First-principles data

- MgRh2 (No. 227): r2SCAN electronic DOS in a window of about ±0.4 eV centered on the Fermi energy 0.956 states/eV per atom
- VCrRh10 (Cm): r2SCAN electronic DOS in a window of about ±0.4 eV centered on the Fermi energy 1.110 states/eV per atom, ΔH_mix relative to CrRh5 (P-62m) and VRh5 (P-62m) -2.407 meV per atom
- Ru2NiAg (No. 65), In substituting for Ag, 1 of 9 replaced: HSEsol electronic DOS in a window of about ±0.4 eV centered on the Fermi energy 0.797 states/eV per atom
- ordered PdGa0.25Al0.75 (No. 146), neutral antisite Al on the Ga sublattice, 32-atom simulation cell: WC electronic DOS in a window of about ±0.4 eV centered on the Fermi energy 0.275 states/eV per atom
- Nb14VSn (No. 123), neutral Nb-site vacancy (site 1 of 5), 32-atom simulation cell: r2SCAN electronic DOS in a window of about ±0.4 eV centered on the Fermi energy 1.113 states/eV per atom
- ScSnO2 (R-3m), Mn substituting for Sn, 1 in 7: HSE06 electronic DOS in a window of about ±0.4 eV centered on the Fermi energy 0.083 states/eV per atom, spin polarisation of the electronic states near the Fermi level 5.07 %, net spin magnetisation per cell 4.1 μ_B, maximum site-projected spin moment 4.119 μ_B
- Y3Cu7Zn2 (C2/m): PBEsol electronic DOS in a window of about ±0.4 eV centered on the Fermi energy 0.569 states/eV per atom
- ordered Zr0.5Ti0.5PdSi2 (No. 6), Ge substituting for Si (site 4 of 4), doped with 6.25% germanium: r2SCAN+rVV10 electronic DOS in a window of about ±0.4 eV centered on the Fermi energy 0.415 states/eV per atom
- ZrTa2C3 (No. 71), neutral C-site vacancy (site 2 of 2), 30-atom simulation cell: r2SCAN electronic DOS in a window of about ±0.4 eV centered on the Fermi energy 0.274 states/eV per atom
- Sc3ZnAl3Ge2 (No. 157), Si substituting for Ge, 1 of 6 replaced: HSE12s electronic DOS in a window of about ±0.4 eV centered on the Fermi energy 0.365 states/eV per atom
- Zr2VPt (No. 123), neutral Pt-site vacancy, 32-atom simulation cell: PBEsol electronic DOS in a window of about ±0.4 eV centered on the Fermi energy 1.086 states/eV per atom, spin polarisation of the electronic states near the Fermi level 2.95 %, net spin magnetisation per cell 0.290 μ_B, maximum site-projected spin moment 1.113 μ_B
- FePt2Ni8 (No. 12): HSE06 electronic DOS in a window of about ±0.4 eV centered on the Fermi energy 0.363 states/eV per atom, spin polarisation of the electronic states near the Fermi level -38.85 %, maximum site-projected spin moment 3.483 μ_B
- PdSbF6 (No. 225), Bi substituting for Sb, 1 of 4 replaced: PBEsol electronic DOS in a window of about ±0.4 eV centered on the Fermi energy 0.362 states/eV per atom
- WB4 (P63/mmc), neutral W vacancy, 40-atom cell: HSE06 electronic DOS in a window of about ±0.4 eV centered on the Fermi energy 0.172 states/eV per atom
- Y2Pt2In3 (C2/m), neutral In-on-Pt antisite, 28-atom cell: PBEsol electronic DOS in a window of about ±0.4 eV centered on the Fermi energy 0.559 states/eV per atom
- TaNb2C3 (No. 12), neutral Nb-site vacancy (site 3 of 3), 36-atom simulation cell: HSEsol electronic DOS in a window of about ±0.4 eV centered on the Fermi energy 0.233 states/eV per atom
- Au4GeBi2 (No. 11), neutral interstitial Ge, 28-atom simulation cell: vdW-DF3-opt1 electronic DOS in a window of about ±0.4 eV centered on the Fermi energy 0.388 states/eV per atom
- Y4PtAl3 (No. 25): r2SCAN electronic DOS in a window of about ±0.4 eV centered on the Fermi energy 0.765 states/eV per atom
- MoP2 (Cmc21), As substituting for Mo, 25% As: r2SCAN electronic DOS in a window of about ±0.4 eV centered on the Fermi energy 0.261 states/eV per atom
- Ti3AuN (Cmcm): r2SCAN electronic DOS in a window of about ±0.4 eV centered on the Fermi energy 0.704 states/eV per atom
- Au5Cu3 (P4/mmm): r2SCAN electronic DOS in a window of about ±0.4 eV centered on the Fermi energy 0.284 states/eV per atom
- Sr3CaAg4 (P4/mmm): vdW-DF-cx electronic DOS in a window of about ±0.4 eV centered on the Fermi energy 0.692 states/eV per atom
- RbMoCl6 (R-3m): PBEsol electronic DOS in a window of about ±0.4 eV centered on the Fermi energy 0.516 states/eV per atom, spin polarisation of the electronic states near the Fermi level 76.41 %, maximum site-projected spin moment 0.823 μ_B
- RuCu2Al6 (No. 164), Li substituting for Cu, 1 of 8 replaced: HSE06 electronic DOS in a window of about ±0.4 eV centered on the Fermi energy 0.309 states/eV per atom